First-principles data

a learned potential, on a structure that the potential relaxed and DFT didn't gives TiAgB in P-3m1 a V<sub>MLIP</sub> (MLIP-relaxed geometry, not DFT-relaxed) of 12.96 Å³ per atom, a formation energy from a machine-learning potential on its own relaxed structure without DFT relaxation of -0.461 eV/atom and a ΔE<sub>MLIP</sub> vs. competing phases (MLIP-relaxed, not DFT-relaxed) of 86 meV per atom.